DFT results

| Compound | Case | Method | Hirshfeld charge on Ru in the product [e] |
|---|---|---|---|
| gas-phase oxidative addition Ru(PhEt) + HF → RuH(PhEt)F | PhEt: ethylbenzene | ωB97X-D3(BJ) | 0.38 |
| Ru(cod)(CO)2 + Si2H6 → Ru(SiH3)2(cod)(CO)2 (gas phase, oxidative addition) | cod: 1,5-cyclooctadiene | ωB97X-D3(BJ) | 0.22 |